Computed values

We ran HSE on a neutral K vacancy (site 1 of 2) in K2YSbS4 (P2/m) (32-atom cell, from the pure elements) (remark: doubtful: it includes the strain energy of another functional's geometry) and found that its formation energy is 2.79 eV. When a neutral v_Rh center in Ca2Rh3As (R-3m) (relative to the pure elements, supercell of 24 atoms) is calculated with r²SCAN+D3(BJ)-ATM, the formation energy is 1.29 eV. We ran GGA-PBEsol on a neutral v_C center in antiperovskite Sm3AlC (relative to the pure elements, supercell of 40 atoms) and found that its formation energy is -0.99 eV. When a neutral Te_Ti center in ordered Zr0.5Ti0.5Te2 (P2/m) (relative to the pure elements, supercell of 24 atoms) is calculated with TM (remark: doubtful: it includes the strain energy of another functional's geometry), the formation energy is 2.80 eV. We ran GGA-PBEsol on a neutral v_N center (site 1 of 2) in CaLaN4 (C2) (relative to the pure elements, supercell of 24 atoms) and found that its formation energy is 0.41 eV. When a neutral Al_As center (site 2 of 4) in Ga2Al3PAs4 (Imm2) (relative to the pure elements, supercell of 30 atoms) is calculated with OFR2 (remark: doubtful: it includes the strain energy of another functional's geometry), the formation energy is 3.17 eV. When a neutral v_Te center in ordered MgS0.5Te0.5 (R3m) (relative to the pure elements, supercell of 64 atoms) is calculated with MACE-MPA-0 (machine-learned potential), the formation energy is 3.04 eV. We ran GGA-PBEsol on a neutral v_Sc center (site 1 of 2) in ordered Sc0.5Al0.5N (P2/m) (relative to the pure elements, supercell of 24 atoms) and found that its formation energy is 8.99 eV. When a neutral v_K center in K4Ta3BiO12 (Im-3m) (relative to the pure elements, supercell of 40 atoms) is calculated with SevenNet-0 (machine-learned potential), the formation energy is 3.81 eV. When a neutral v_Ni center in Ta5Ni4P4 (P-1) (relative to the pure elements, supercell of 26 atoms) is calculated with SevenNet-0 (machine-learned potential), the formation energy is 0.60 eV. We ran DFT-LDA on a neutral v_Ag center in Na2AgSbBr6 (R3) (relative to the pure elements, supercell of 40 atoms) (remark: doubtful: it includes the strain energy of another functional's geometry) and found that its formation energy is 0.73 eV. When a neutral v_S center (next to 1 Ga and 2 In) in InGaSTe (Pm) (relative to the pure elements, supercell of 32 atoms) is calculated with GAM (remark: doubtful: it includes the strain energy of another functional's geometry), the formation energy is 1.67 eV. We ran LAK on a neutral O_i center in In2Ga2AlN5 (Cm) (relative to the pure elements, supercell of 30 atoms) (remark: doubtful: it includes the strain energy of another functional's geometry) and found that its formation energy is 0.53 eV. We ran MACE-MPA-0 (machine-learned potential) on a neutral Al_Ni center in Hf2NiAl3 (P63/mmc) (relative to the pure elements, supercell of 36 atoms) and found that its formation energy is 0.49 eV. We ran MACE-MPA-0 (machine-learned potential) on a neutral Y_i center in Y4Bi3 (I-43d) (28-atom simulation cell, Y-rich chemical potentials) and found that its formation energy is 3.00 eV. We ran r²SCAN+SOC on a neutral v_Te center (5-fold site) in CaLa6Te8 (I4/mmm) (relative to the pure elements, supercell of 30 atoms) (remark: doubtful: it includes the strain energy of another functional's geometry) and found that its formation energy is 4.56 eV. We ran HSE on a neutral Zr vacancy in MgZr2Al (P4/mmm) (36-atom cell, from the pure elements) (remark: doubtful: it includes the strain energy of another functional's geometry) and found that its formation energy is 2.05 eV. We ran PET-OMat-S (machine-learned potential) on a neutral Pb_Se center (site 2 of 5) in Pb2Sn4Se5Te (P3m1) (relative to the pure elements, supercell of 36 atoms) and found that its formation energy is 2.23 eV. When a neutral C interstitial in La3Ag5Zn6 (C2/m) (28-atom cell, from the pure elements) is calculated with HSE (remark: doubtful: it includes the strain energy of another functional's geometry), the formation energy is 2.25 eV. When a neutral v_Rb center in ferroelectric rubidium dihydrogen orthophosphate (relative to the pure elements, supercell of 32 atoms) is calculated with MACE-MPA-0 (machine-learned potential), the formation energy is 3.94 eV. When a neutral v_La center (next to 1 Pt, 3 S and 2 Se) in La4PtSeS2 (P2/m) (relative to the pure elements, supercell of 32 atoms) is calculated with r²SCAN, the formation energy is 2.93 eV. We ran r²SCAN on a neutral Se_Te center (site 1 of 3) in Cd3SeTe2 (P2) (relative to the pure elements, supercell of 24 atoms) and found that its formation energy is -0.33 eV. When a neutral Ru_Nb center in Nb2RuIr9 (P4/mmm) (relative to the pure elements, supercell of 48 atoms) is calculated with GGA-PBEsol, the formation energy is 2.57 eV. We ran r²SCAN on a neutral v_Pt center (site 2 of 4) in WPt9In2 (P4/mmm) (relative to the pure elements, supercell of 24 atoms) and found that its formation energy is 0.71 eV.